First-principles data

Within PBE0-D3(BJ), gaseous SrI2 is found to have a Sr-I distance (centre to ligand) of 2.983 Å, an intrinsic atomic orbital charge on the central Sr of 1.76 e and a Bader charge on the central Sr of 1.60 e.